{"formula": "SnTe", "sg": "Pnma", "xc": "G₀W₀@r²SCAN", "complexity factor of the electrons by G0W0": 7, "electron mass by G0W0, in the lightest direction [mₑ]": 0.07, "electron mass by G0W0, in the heaviest direction [mₑ]": 1.72, "assured complexity factor of the electrons by G0W0": 7, "assured density-of-states mass of the electrons by G0W0 [mₑ]": 0.69}